Simulation summary

Formula	Symmetry	System	Functional	Remark	Binding energy to the dislocation (positive if they attract, Fermi level at mid-gap, charge 0 at the core and +1 in the bulk) [eV]
silicon carbide	P63mc	P substituting for C at an a-type threading edge dislocation (TED), 4H, Burgers vector b = 1/3⟨11-20⟩, dislocation line ∥ [0001], (1-100) glide plane, most stable core found, one defect every 10.1 Å along the dislocation	dielectric-dependent r²SCAN hybrid on r²SCAN geometries	the same calculation in r2SCAN missed its lab check in Si; may not be converged with the cell's size; a better reconstructed core would probably bind less	3.91